Calculated properties

compound	space group	case	functional	median mean free path (MFP) of heat-conducting phonons [nm]	median group velocity v_g of the heat carriers [km s⁻¹]	median phonon lifetime (heat-carrying modes) [ps]
monoclinic Ba₂O₅Y₂	C2/m	for T = 600 K	r²SCAN	18	2.8	5.7
monoclinic Ge₂P₂S₆	P2₁/c	for T = 600 K	r²SCAN	16	2.2	7.4
Ge2SbS3	P21/m	at 600 K	r2SCAN+rVV10	5.2	1.9	2.3
trigonal CaF₆MgZn	P3̄1c	for T = 300 K	r²SCAN	25	2.9	7.6
monoclinic AgNiO₆Pd₂	C2/m	for T = 300 K	r2SCAN+U	11	3.1	3.4
Ho3Cu3Sb4	I-43d	at 600 K	r²SCAN	17	2.2	7.6
manganotantalite (MnO₆Ta₂)	-	for T = 300 K	r2SCAN+U	38	2.5	13
orthorhombic GeSi₇Ti₄	I2₁2₁2₁	for T = 600 K	r²SCAN	45	4.4	7.4